Calculated properties

DFT (r2SCAN) run on La4PdPt3Si4 (space group Cc) finished: density = 8.452 g/cm³, mean distance to the nearest neighbour = 2.694 Å, lattice constant a = 12.09 Å, lattice constant b = 12.10 Å, lattice constant c = 7.902 Å, β of the conventional cell = 112.5 °
DFT (r2SCAN) run on Ti2Nb2NiAl7 (space group Imm2) finished: density = 4.772 g/cm³, mean distance to the nearest neighbour = 2.716 Å, lattice constant a = 3.889 Å, lattice constant b = 3.932 Å, lattice constant c = 24.08 Å, mean distance from the Ni site to its 12 nearest neighbours = 2.725 Å